DFT results

Formula, Method, Remark, Migration energy of the F–vacancy pair on Al sites along [1-10] [eV], Migration energy of the F–vacancy pair on Al sites along [11-2] [eV], Activation energy for migration of interstitial F along [1-10] [eV], Activation energy for migration of interstitial F along [11-2] [eV]
migration of F along a Σ3 [1-10](111) symmetric tilt grain boundary in fcc-Al, r2SCAN meta-GGA, this method missed its lab check, 0.99, 0.99, 0.51, 0.51